crystal  symmetry  theory  remark  E_form [eV/atom]
HfSe5  Cmcm  rev-vdW-DF2  -  -0.7
Ga6PNAs3Sb  Pm  r2SCAN+SOC  doubtful: it includes the strain energy of another functional's geometry  -0.3